We ran r2SCAN meta-GGA on Si$_{2}$Sn (Imma) and found that its lattice constant a is 4.056 angstrom, its length of lattice vector b is 12.35 angstrom, its unit-cell edge length c is 5.822 angstrom, its crystallographic density D$_{x}$ is 3.985 g/cm3, its mean nearest-neighbor separation is 2.437 angstrom and its distance from tin to the closest atom in its first coordination shell is 2.597 angstrom. When Si5C3 (Amm2) is calculated with DFT (PBEsol), the lattice constant a is 2.777 angstrom, the length of lattice vector b is 7.054 angstrom, the unit-cell edge length c is 9.968 angstrom, the crystallographic density D$_{x}$ is 3.001 g/cm3, the mean nearest-neighbor separation is 1.821 angstrom and the distance from silicon to the closest atom in its first coordination shell is 1.822 angstrom. We ran r2SCAN meta-GGA on Br$_{5}$ClCs$_{2}$Pb (I4mm) and found that its lattice constant a is 7.753 angstrom, its unit-cell edge length c is 11.06 angstrom, its crystallographic density D$_{x}$ is 4.537 g/cm3, its mean nearest-neighbor separation is 2.943 angstrom and its mean nearest-neighbour (NN) separation for bromine is 2.718 angstrom. When CoMnNiPt (Pmmm) (+0.75% biaxial strain in the (001) plane) is calculated with r2SCAN meta-GGA, the lattice constant a is 3.626 angstrom, the length of lattice vector b is 3.770 angstrom, the unit-cell edge length c is 3.794 angstrom, the crystallographic density D$_{x}$ is 11.77 g/cm3, the mean nearest-neighbor separation is 2.615 angstrom and the distance from cobalt to the closest atom in its first coordination shell is 2.615 angstrom. We ran r²SCAN+D3(BJ) on PdNO2Cl6 (Cmmm) (at 1.5 GPa) and found that its lattice constant a is 7.488 angstrom, its length of lattice vector b is 8.457 angstrom, its unit-cell edge length c is 6.396 angstrom, its crystallographic density D$_{x}$ is 2.994 g/cm3, its mean nearest-neighbor separation is 1.947 angstrom and its average Cl-site bond length (first coordination sphere) is 2.302 angstrom. When Mg2SnPbS2Se2 (Cm) (+1% uniaxial strain along [001]) is calculated with r2SCAN meta-GGA, the lattice constant a is 13.85 angstrom, the length of lattice vector b is 3.957 angstrom, the unit-cell edge length c is 6.859 angstrom, the crystallographic density D$_{x}$ is 5.321 g/cm3, the mean nearest-neighbor separation is 2.691 angstrom and the distance from lead to the closest atom in its first coordination shell is 2.940 angstrom. When GaAsS3Se (P1) is calculated with r2SCAN meta-GGA, the lattice constant a is 5.683 angstrom, the length of lattice vector b is 5.795 angstrom, the unit-cell edge length c is 6.079 angstrom, the crystallographic density D$_{x}$ is 3.508 g/cm3 and the mean nearest-neighbor separation is 2.228 angstrom. When PtSTe$_{3}$Ti (Pm) is calculated with r²SCAN+D3(BJ), the lattice constant a is 6.293 angstrom, the length of lattice vector b is 3.773 angstrom, the unit-cell edge length c is 6.314 angstrom, the crystallographic density D$_{x}$ is 7.306 g/cm3, the mean nearest-neighbor separation is 2.544 angstrom and the angle between the a and c axes of the conventional cell is 94.30 degrees.